First-principles data

ordered Mn₃Ge₀.₅Sn₀.₂₅Si₀.₂₅ (Fm3̄, No. 202) was studied in DFT (PBEsol), where its energy of mixing from Mn6GeSi and Mn6GeSn in the Pm-3 structure equals -22.34 meV/atom, its Poisson's ratio (Hill average) equals 0.365, its longitudinal speed of sound in a polycrystal equals 6.059 km/s, its transverse speed of sound in a polycrystal equals 2.793 km/s and its elastic Debye temperature equals 415.2 K.